Simulation summary

We ran r2SCAN+rVV10 on ordered Sb₂Se₂.₆₂₅S₀.₃₇₅ [P1̄, #2] and found that its B0 is 26 GPa.
When NiFeV₄O₁₂ [C2, #5] is calculated with r2SCAN, the B0 is 72 GPa.
We ran r2SCAN+rVV10 on HgInAsSe [R3m, #160] and found that its B0 is 56 GPa.
We ran r2SCAN on K₄BaTa₆Si₄O₂₆ [Amm2, #38] and found that its B0 is 119 GPa.
We ran r2SCAN on Fe2BeSi [I4/mmm] and found that its B0 is 144 GPa.
We ran r2SCAN on Ni₂Pt₃ [P1̄, #2] and found that its B0 is 226 GPa.
We ran r2SCAN on Mn6FeSnN2 [Fm-3m] and found that its B0 is 130 GPa.
We ran r2SCAN+rVV10 on Ni₃S₈ [R3̄, #148] and found that its B0 is 81 GPa.
We ran r2SCAN on VCo₄Be₃ [Im3̄m, #229] and found that its B0 is 227 GPa.
When high-pressure clinoenstatite (magnesium metasilicate) is calculated with r2SCAN+U, the B0 is 121 GPa. As measured, it has a bulk modulus of 104 GPa (clinoenstatite HP-C2/c, high-pressure phase).
We ran r2SCAN+U on Co2V2O7 [P21/c] and found that its B0 is 109 GPa.
We ran r2SCAN on Zr₃CP [Cmcm, #63] and found that its B0 is 165 GPa.
When Y₄Ti₃SnO₁₄ [R3̄m, #166] is calculated with r2SCAN, the B0 is 198 GPa.
When MnSn₃ [P1̄, #2] is calculated with r2SCAN, the B0 is 45 GPa.
When hexagonal cadmium(II) sulfide is calculated with r2SCAN, the B0 is 60 GPa. Experiment gives CdS (P63mc) a bulk modulus of 62.7 GPa (greenockite, single crystal, 298 K, adiabatic).
When Zr2NiAl3 [R-3m] is calculated with r2SCAN+rVV10, the B0 is 133 GPa.